Simulation summary

* reaction Ru(acac)* + H* → Ru* + Hacac* on Ru(0001), Hacac: acetylacetone (enol), acac: acetylacetonate: non-spin-polarized r²SCAN+rVV10//rev-vdW-DF2 in VASP (remark: the same calculation in rev-vdW-DF2 missed its lab check; these minima needn't be the lowest) forward barrier from the local minimum just before the transition state 1.470 eV, reverse barrier from the local minimum just after the transition state 0.253 eV
* CH2CCHC(CH2)OH(a) → CH2CCHC(CH2)O(a) + H(a) on the Mo(111) facet: non-spin-polarized r²SCAN+rVV10//rev-vdW-DF2 (remark: the same calculation in rev-vdW-DF2 missed its lab check; these minima needn't be the lowest) forward barrier from the local minimum just before the transition state 0.170 eV, reverse barrier from the local minimum just after the transition state 1.361 eV